Simulation summary

(0001)-oriented hexagonal potassium zinc phosphide KZnP surface [P63/mmc] by DFT (r2SCAN) => surface energy 0.52 J/m2